{"formula": "In4Cu2Y3", "sg": "C2/m", "xc": "r²SCAN", "plasma frequency [eV]": 3.42, "rms Fermi velocity [×10⁵ m/s]": 4.62, "resistivity times mean free path [×10⁻¹⁶ Ω m²]": 20.6, "lowest plasma frequency [eV]": 3.14, "highest plasma frequency [eV]": 3.87, "resistivity times mean free path along best axis [×10⁻¹⁶ Ω m²]": 15.9}
{"formula": "Ga3ZrLa", "sg": "Cmcm", "xc": "r²SCAN", "reflectance (450 nm) [%]": 48, "reflectance (550 nm) [%]": 47, "reflectance (633 nm) [%]": 50, "reflectance (650 nm) [%]": 50}